KCuO in I4/mmm, -3% biaxial strain in the (001) plane by GGA-PBEsol → lowest optical phonon at the zone centre (negative if imaginary) 51.25 cm⁻¹